{"formula": "C2HfTi", "sg": "Pmmn", "case": "+2.25% biaxial strain in the (010) plane, other dimensions held", "xc": "DFT (PBE)", "DOS near EF (about ±0.2 eV) [states/eV per atom]": 0.148, "mean in-plane stress (negative in compression) [GPa]": 11.99}
{"formula": "W2C", "sg": "P-31m", "xc": "r²SCAN+SOC", "DOS near EF (about ±0.2 eV) [states/eV per atom]": 0.522, "ΔE relative to Pbcn [meV per atom]": 12.22}
{"formula": "CPTiW", "sg": "R3m", "case": "+3.6% biaxial strain in the (10-10) plane", "xc": "rev-vdW-DF2", "DOS near EF (about ±0.2 eV) [states/eV per atom]": 0.580, "average vF [10⁵ m/s]": 3.564}
{"formula": "PtGe2", "sg": "Pnnm", "case": "-1% biaxial strain in the (001) plane", "xc": "DFT (r2SCAN)", "DOS near EF (about ±0.2 eV) [states/eV per atom]": 0.379, "strain energy [meV per atom]": 2.485, "mean in-plane stress (negative in compression) [GPa]": -1.975}
{"formula": "C2NbTa", "sg": "P4/mmm", "xc": "WC", "DOS near EF (about ±0.2 eV) [states/eV per atom]": 0.332, "average vF [10⁵ m/s]": 8.652}
{"formula": "Fe2Ni", "sg": "Fm-3m", "xc": "DFT (r2SCAN)", "DOS near EF (about ±0.2 eV) [states/eV per atom]": 0.760, "average vF [10⁵ m/s]": 3.510, "spin polarisation of the electronic states near the Fermi level [%]": -66.01, "highest spin moment of any atom [μB]": 3.078}
{"formula": "Ge2Pd3Pt2Si3", "sg": "P3m1", "xc": "DFT (PBEsol)", "DOS near EF (about ±0.2 eV) [states/eV per atom]": 0.382}
{"formula": "KBi2", "sg": "Fd-3m", "case": "+1.2% biaxial strain in the (001) plane", "xc": "PBE+D3(BJ)", "remark": "doubtful", "DOS near EF (about ±0.2 eV) [states/eV per atom]": 0.606}
{"formula": "GeSn", "sg": "P63mc", "xc": "DFT (PBEsol)", "remark": "doubtful", "DOS near EF (about ±0.2 eV) [states/eV per atom]": 0.037}
{"formula": "BaZrAu4Al4", "sg": "P4mm", "xc": "DFT (PBE)", "DOS near EF (about ±0.2 eV) [states/eV per atom]": 0.511}
{"formula": "AlBiO6Sr2", "sg": "P4/mmm", "case": "on the lattice of Sr2ScBiO6", "xc": "LAK", "remark": "doubtful", "DOS near EF (about ±0.2 eV) [states/eV per atom]": 0.105}
{"formula": "BaMgAsCl", "sg": "P4/nmm", "xc": "DFT-LDA", "DOS near EF (about ±0.2 eV) [states/eV per atom]": 0.184}
{"formula": "F3LiTa", "sg": "P63/mmc", "case": "-0.8% uniaxial strain along [1-100]", "xc": "DFT (r2SCAN)", "DOS near EF (about ±0.2 eV) [states/eV per atom]": 0.967, "strain energy [meV per atom]": -0.003, "uniaxial tensile stress (negative in compression) [GPa]": 0.010}
{"formula": "CoGeIr", "sg": "P63/mmc", "xc": "revPBE", "DOS near EF (about ±0.2 eV) [states/eV per atom]": 0.688}
{"formula": "BiKLa", "sg": "I4/mmm", "case": "+6.75% shear strain between [001] and [100]", "xc": "DFT (PBE)", "DOS near EF (about ±0.2 eV) [states/eV per atom]": 0.636, "strain energy [meV per atom]": 4.875, "shear stress τ [GPa]": 0.553}
{"formula": "Hg5S3Te2", "sg": "I4/mmm", "xc": "DFT-LDA", "DOS near EF (about ±0.2 eV) [states/eV per atom]": 0.413}
{"formula": "GaZr2", "sg": "I4/mcm", "xc": "LAK", "DOS near EF (about ±0.2 eV) [states/eV per atom]": 0.930}
{"formula": "orthorhombic PtSi", "sg": "Pnma", "xc": "LAK", "DOS near EF (about ±0.2 eV) [states/eV per atom]": 0.215}
{"formula": "CeNi4Zr", "sg": "F-43m", "case": "+3% uniaxial strain along [111], other dimensions held", "xc": "DFT (PBEsol)", "DOS near EF (about ±0.2 eV) [states/eV per atom]": 1.536, "strain energy [meV per atom]": 8.840, "uniaxial tensile stress (negative in compression) [GPa]": 6.711}
{"formula": "Heusler Co2MnSi", "sg": "Fm-3m", "xc": "DFT (PBE)", "DOS near EF (about ±0.2 eV) [states/eV per atom]": 0.316, "average vF [10⁵ m/s]": 5.000, "spin polarisation of the electronic states near the Fermi level [%]": 99.86, "highest spin moment of any atom [μB]": 2.906, "experimental value": "ordered moment = 3.6 μB (L21, for Mn)"}
{"formula": "δ′-Ti2N", "sg": "I41/amd", "case": "+1.6% biaxial strain in the (001) plane", "xc": "DFT (PBE)", "DOS near EF (about ±0.2 eV) [states/eV per atom]": 0.485, "strain energy [meV per atom]": 8.484, "mean in-plane stress (negative in compression) [GPa]": 6.471}
{"formula": "MoN2Ti3", "sg": "Imm2", "case": "+1.5% uniaxial strain along [010]", "xc": "DFT-LDA", "DOS near EF (about ±0.2 eV) [states/eV per atom]": 0.703, "strain energy [meV per atom]": 2.672, "uniaxial tensile stress (negative in compression) [GPa]": 4.488}
{"formula": "C2CrMoSe2", "sg": "P2/m", "xc": "DFT (r2SCAN)", "DOS near EF (about ±0.2 eV) [states/eV per atom]": 0.416}
{"formula": "MnNi2", "sg": "I4/mmm", "case": "on the lattice of VNi2", "xc": "DFT (PBE)", "DOS near EF (about ±0.2 eV) [states/eV per atom]": 1.471, "average vF [10⁵ m/s]": 2.181, "spin polarisation of the electronic states near the Fermi level [%]": 44.16, "highest spin moment of any atom [μB]": 2.845}
{"formula": "GeSiTaTi", "sg": "Pmm2", "case": "+2% uniaxial strain along [010]", "xc": "DFT (PBEsol)", "DOS near EF (about ±0.2 eV) [states/eV per atom]": 0.488, "strain energy [meV per atom]": 0.856, "uniaxial tensile stress (negative in compression) [GPa]": 1.523}
{"formula": "AlBiFe4Pd2", "sg": "R3m", "xc": "DFT (PBEsol)", "DOS near EF (about ±0.2 eV) [states/eV per atom]": 0.696, "spin polarisation of the electronic states near the Fermi level [%]": -43.03, "highest spin moment of any atom [μB]": 2.823}
{"formula": "CaIn2Si2", "sg": "P4mm", "case": "+1% uniaxial strain along [001]", "xc": "PBE+D3(BJ)", "DOS near EF (about ±0.2 eV) [states/eV per atom]": 0.166, "strain energy [meV per atom]": 0.461, "uniaxial tensile stress (negative in compression) [GPa]": 0.536}
{"formula": "HNiO2", "sg": "Cmcm", "xc": "DFT (PBEsol)", "DOS near EF (about ±0.2 eV) [states/eV per atom]": 0.315}
{"formula": "Ge4NiRu", "sg": "R-3m", "case": "+2% biaxial strain in the (10-10) plane", "xc": "DFT (PBEsol)", "DOS near EF (about ±0.2 eV) [states/eV per atom]": 0.495, "strain energy [meV per atom]": 5.293, "mean in-plane stress (negative in compression) [GPa]": 2.685}
{"formula": "BaSrRuO4", "sg": "I4mm", "case": "-3% biaxial strain in the (001) plane", "xc": "DFT (PBE)", "DOS near EF (about ±0.2 eV) [states/eV per atom]": 0.423, "strain energy [meV per atom]": 23.97, "mean in-plane stress (negative in compression) [GPa]": -9.800}
{"formula": "Ge4Mn3Mo", "sg": "R3", "xc": "DFT (r2SCAN)", "DOS near EF (about ±0.2 eV) [states/eV per atom]": 0.519, "spin polarisation of the electronic states near the Fermi level [%]": 4.43, "highest spin moment of any atom [μB]": 2.898}
{"formula": "CuPt7", "sg": "Fm-3m", "case": "+1% uniaxial strain along [110], other dimensions held", "xc": "DFT (PBEsol)", "DOS near EF (about ±0.2 eV) [states/eV per atom]": 1.222, "strain energy [meV per atom]": 1.733, "uniaxial tensile stress (negative in compression) [GPa]": 3.737}